Calculated properties

CO adsorption complex on graphite(0001), coverage 0.77 × 10¹⁴ cm⁻², molecular state / r2SCAN+rVV10 / closest nonbonded C···C contact between adsorbate and surface 3.23 Å / largest C-O bond length change upon adsorption 0.001 Å